First-principles data

Zr₂IrPd (P2₁/m, no. 11) | DFT (r2SCAN) (remark: metallic, and in good metals electrons carry most of the heat) | bulk over shear modulus 4.14 | longitudinal sound speed 4.52 km/s | transverse sound speed 1.93 km/s | mean sound speed 2.18 km/s | Debye temperature 245 K | minimum lattice thermal conductivity 0.66 W/(m K)